DFT results

When MgHg3S4 [P-43m] is calculated with DFT (PBEsol), the lowest ω_opt(Γ) (< 0 if imaginary) is 20.30 1/cm.
We ran PBEsol+DMFT on SrLuFe2O5 [P4/mmm] and found that its largest paramagnetic-state d-shell local moment at long times is 4.088 μB and its largest instantaneous d-shell magnetic moment is 4.153 μB.
We ran PBEsol+SOC on a 2D sheet of GeSeTe (-0.5% biaxial strain in its plane) (remark: doubtful) and found that its workfunction is 5.07 eV.
When Zr2MoSi2 [P4/mbm] is calculated with PBEsol+SOC, the mean density of states in a window of roughly ±0.2 eV centred on E_F is 0.368 states/eV per atom.
When InAl3AsSb3 [P3m1] is calculated with PET-OMat-S (machine-learned potential), the elastic constant C44 is 22.36 GPa, the ν_H is 0.269, the Vickers hardness H_V from an empirical formula is 3.987 GPa, the longitudinal wave velocity of the polycrystalline aggregate is 4.359 km/s, the polycrystalline transverse sound velocity is 2.452 km/s and the Debye temperature Θ_D from the average sound velocity is 261.2 K.
We ran DFT (PBEsol) on FeMnPtPd2Ni3 [Pm] (at 1.5 GPa) and found that its V/N is 12.6 Å³/atom.
We ran r2SCAN+rVV10 on PbSnGePAs [P1] and found that its mean density of states in a window of roughly ±0.2 eV centred on E_F is 0.157 states/eV per atom.
When Fe5Ga2Al [I4/mmm] (no spin) is calculated with DFT (PBEsol), the calculated E_g is 0.00 eV.
When Ba2OsP2 [I4/mmm] (at 3 GPa) is calculated with DFT (r2SCAN), the magnetic moment is 0.06 μ_B/atom.
We ran MACE-MPA-0 (machine-learned potential) on lithium ruthenate [C2/c] (C2 order with 56% unlike pairs) and found that its arithmetic mean of the Voigt and Reuss shear moduli is 51.14 GPa, its isotropic Young's modulus in the Voigt–Reuss–Hill (VRH) scheme is 130.2 GPa, its highest Γ-point phonon frequency of the simulation cell is 498.8 1/cm, its ΔE vs. Immm order is 3.048 meV/atom, its ν_H is 0.273 and its longitudinal wave velocity of the polycrystalline aggregate is 5.798 km/s.
When Bi2S3 [P21/c] is calculated with rev-vdW-DF2 (remark: doubtful: it relaxed to a cell whose proportions differ from the given one's by over 8%), the calculated minimum direct band gap is 0.504 eV. Experiment gives Bi2S3 (Pnma) a smallest direct gap of 1.7 eV (electrodeposited film).
When PoAsBr [P3m1] is calculated with r2SCAN+D3(BJ), the calculated density is 6.918 g/cm^3, the ⟨d_NN⟩ is 2.892 angstrom, the length of lattice vector a is 4.036 angstrom, the unit-cell parameter c is 6.189 angstrom and the mean bond length between the As site and its 6 nearest neighbours is 2.919 angstrom.
We ran DFT (LDA) on GaAl4N2P3 [R3m] (remark: doubtful: it includes the strain energy of another functional's geometry) and found that its E_f is -0.68 eV per atom.
When Zr4Co3NiSi4 [Pm] (+1.5% shear strain between [010] and [001]) is calculated with DFT (r2SCAN), the mean density of states in a window of roughly ±0.4 eV centred on E_F is 0.651 states/eV per atom, the E(ε) − E(0) is 1.322 meV/atom and the shear stress σ_s is 1.917 GPa.
We ran DFT (PBEsol) on Y2ZnSnO6 [C2/m] (at 2.5 GPa) and found that its optical transition energy (median) is 8.153 eV.
We ran MS-B86bl on WV2Ge2Si4 [C2/m] and found that its mean density of states in a window of roughly ±0.2 eV centred on E_F is 0.356 states/eV per atom.
We ran vdW-DF-cx on GePS [C2/m] (remark: doubtful: it includes the strain energy of another functional's geometry) and found that its E_f is 0.00 eV per atom.
We ran DFT (PBEsol) on PdNiIn2Bi [P3m1] and found that its calculated E_g is 0.00 eV.
We ran r2SCAN-L on CuO [P42/mmc] (+2.25% biaxial strain in the (110) plane) and found that its mean density of states in a window of roughly ±0.2 eV centred on E_F is 0.571 states/eV per atom, its avg. Fermi velocity v_F is 2.879 10⁵ m/s, its E(ε) − E(0) is 4.636 meV/atom and its average in-plane normal stress (+ tensile, − compressive) is 2.979 GPa.
We ran HSEsol on SrAu4Sb4 [I4/m] and found that its calculated E_g is 0.00 eV.
When CI3F [Pnma] is calculated with r2SCAN+D3(BJ)+SOC, the calculated minimum direct band gap is 1.919 eV.
We ran DFT (PBEsol) on TiOsFeAl [F-43m] (+3.6% biaxial strain in the (001) plane, other dimensions held) and found that its ⟨d_NN⟩ is 2.634 angstrom, its shortest Os–neighbor distance in the first coordination shell is 2.634 angstrom and its longest Os–neighbour distance in the first coordination sphere is 2.634 angstrom.
We ran EAM (force field) on Fe3Ni [P63/mmc] (at 8 GPa) and found that its V/N is 11.0 Å³/atom.
When SrAuAs [P-6m2] is calculated with revTPSS, the E_f is -0.88 eV per atom.